Simulation summary

compound, symmetry, system, theory, remark, top zone-centre optical mode [1/cm]
YInSe2, Amm2, -, SevenNet-0 (machine-learned potential), without LO-TO splitting, 141
Cu2CaGeTe4, I-42m, -0.8% isotropic strain within the (100) plane, HSE06 hybrid DFT, without LO-TO splitting, 238
ZnGaAlS2O2, C2, +1% isotropic strain within the (001) plane, r2SCAN meta-GGA, without LO-TO splitting, 695
CdZn4Se2Te3, R3m, at the lattice parameters of CdZn4S2Te3, r2SCAN meta-GGA, without LO-TO splitting, 244
AgCuAl2, Pmmm, -, DFT-LDA, without LO-TO splitting, 263
ZnVF6, P312, at the lattice parameters of ZnNbF6, DFT (PBEsol), without LO-TO splitting, 592
Ca2CuPtN, P4/mmm, -, r2SCAN meta-GGA, without LO-TO splitting, 710
HfMgAl2, P4/mmm, -, HSE06 hybrid DFT, without LO-TO splitting, 318